Simulation summary

PBE predicts that neutral In on the P site in CuPt-ordered In2PAs (28-atom simulation cell) (remark: doubtful: the moment doesn't fit the electron count, so bands are partly filled on this k-mesh) has a net spin moment of the cell of 1.245 μB and a largest spin moment on one atom of 0.158 μB.
PBE gives a F-for-O substitution (site 4 of 8) in HfZrTi2O8 [Pmm2, No. 25] (on 1 of 16 sublattice sites) a lattice constant a of 3.948 Å, a lattice constant b of 3.966 Å, a lattice constant c of 10.12 Å, a mean distance from the doped site to its 3 nearest neighbours of 2.247 Å and a change in volume per atom of 1.156 %.